First-principles data

beta-MoB₂, In atom occupying a Mo lattice site (In(Mo)), dopant: In, 25% by HSE06 hybrid DFT => average DOS within approximately ±0.4 eV of the Fermi level 0.224 states/eV per atom
AgBC₄N₄ [#215], Al atom occupying a N lattice site (Al(N)), 1/16 substitution by HSE06 hybrid DFT => theoretical max. energy gap near EF 2.782 eV, theoretical HOMO-LUMO gap 2.782 eV, net μ_spin per cell 2 μ_B, largest on-site spin moment 0.771 μ_B